First-principles data

## H2 adsorbed on Ru(0001) precovered with 13.8 H per nm², 1.02 nm² cell
RPBE//rev-vdW-DF2 results
remark: the same calculation in rev-vdW-DF2 missed its lab check on clean surfaces; it may split as it lands
shift in adsorption energy vs. the clean surface (positive if weaker): 0.32 eV

## magnesium monoxide, F substituting for O complexed with Na substituting for Mg, lowest-energy configuration for each charge state
HSE06 results
remark: not checked against measurements
lowest principal elastic dipole moment at charge 0 (positive sign: defect expands the lattice): 4.3 eV
median of the three elastic dipole tensor eigenvalues for the defect with charge 0 (positive when the crystal tends to expand): 6.7 eV
largest principal value of the elastic dipole tensor in charge state 0 (positive for lattice expansion): 6.7 eV

## reactant complex of the gas-phase reaction Si(CH3)3(NHSi(CH3)3) + HOSiH2OSiH2OH → Si(CH3)3(OSiH2OSiH2OH) + Si(CH3)3(NH2), singlet; path: proton relay through the neighboring OH; second reactant: a molecular model of a pair of neighbouring silanols; surface modeled: silica
PW6B95-D3(BJ)//ωB97X-D3(BJ) results
remark: not checked against measurements
H − H(separated reactants) at 298 K: -45.0 kJ mol⁻¹

## amorphous Si2N2O with 1.7 × 10¹⁴ NH2/cm², 3.4 × 10¹⁴ OH/cm² and 3.4 × 10¹⁴ NH/cm², etch step (*NH)2(*O)SiF + HF(g) → (*NH)(*O)SiF2 + *NH2 (HF breaking the Si-N back bond), Si site with initial bond lengths Si–F 1.59 Å, Si–O 1.64 Å, Si–N 1.69 and 1.71 Å, 1.71 Å bond cleaved, 1.18 nm² cell
HSE06-D3(BJ)//r²SCAN+rVV10 results
remark: not checked against measurements; one patch of a glass that a learned potential made; one site of one small amorphous model; the surface is metastable, as it has a lower form
E_ads of the reactant (negative if bound): -0.61 eV

## an extra Mo atom in fluorosilicate glass (SiOF) with 7% F, charge +3, Fermi level at mid-gap, mean over cells' lowest sites
DD-PBE0 on r²SCAN geometries results
remark: not checked against measurements; the glass is a bond-switching model
solution energy with a gas-phase Mo atom as reference: 1.50 eV

## cubic BAs in F-43m, vacancy of B, net spin 3 μB at charge 0 and 2 μB at charge -1
DD-r²SCAN results
remark: the spin is unsure; such values missed their lab check
emission FWHM at 0 K for electron capture in charge state 0: 0.12 eV
FWHM at 0 K of the luminescence from hole capture by a centre of charge -1: 0.14 eV

## a-InGaZnO4 at a low density of 5.24 g/cm³, O atom (bonded to 1 In and 2 Zn at 1.89 to 2.08 Å), defect-free quenched configuration #6
LAK on r²SCAN geometries results
remark: such values missed their lab check; a learned potential made the glass
C_Q(¹⁷O): 4.87 MHz

## monoclinic ZrO2 (P21/c) alloyed with Ge at 6.25% of the metal sites, film constrained in plane to the (111) net of the polar phase, biaxially strained by 0%, own lowest-energy orientation, alloy modeled by one Zr30Ge2O64 SQS
r2SCAN results
remark: not checked against measurements; the monoclinic phase is strongly distorted
energy difference from the polar Pca2_1 film, E − E_film(Pca2_1): 6.2 meV per formula unit

## gas-phase DEA reaction AsCl2 + e⁻ → AsCl + Cl⁻
CCSD(T)//ωB97X-D3(BJ) results
remark: not checked against measurements
0 K thermochemical threshold energy: -0.46 eV

## bare Mo(110), reaction Hf(MeCp)2Me(OMe) → Hf(MeCp)2Me* + OMe* (Hf(MeCp)2Me(OMe) = methoxo(methyl)bis(methylcyclopentadienyl)hafnium), 1.12 nm² cell
RPBE//r²SCAN+rVV10 results
remark: not checked against measurements; other bonds change too
ΔE_r for forming the adsorbed products from the non-interacting reactants, with the surface annealed: 0.44 eV

## In-substituted wurtzite Al0.75Sc0.25N (8.33% cation-site substitution), fully relaxed, single Al32Sc12In4N48 SQS
r²SCAN+rVV10 results
volume per cation site: 23.22 Å3
axial ratio: 1.562
mean internal coordinate u: 0.3890

## amorphous In-Ga-Zn oxide (In:Ga:Zn = 4:2:3), O atom (bonded to 1 In and 3 Zn; 2.78 Å from the defect) at an O vacancy holding two H (charge 0; as two H on metals; the missing O was bonded to 3 In and 1 Zn; nearest metals Zn at 2.1 Å, In at 2.2 Å, In at 2.3 Å, In at 2.5 Å and Zn at 3.1 Å)
r2SCAN results
remark: such values missed their lab check; a learned potential made the glass
C_Q(¹⁷O): 3.22 MHz
quadrupolar asymmetry: 0.86